DFT results

Formula  Space group  System  Theory  Result
Ni2Ru6ScY3  No. 160  -  PBEsol  formation energy -0.3 eV/atom
Co7IrSi8  No. 146  substitutional iron on the cobalt site (site 3 of 3), on 1 of 14 sublattice sites  HSE06  density of states within about 0.4 eV of the Fermi level 0.254 states/eV per atom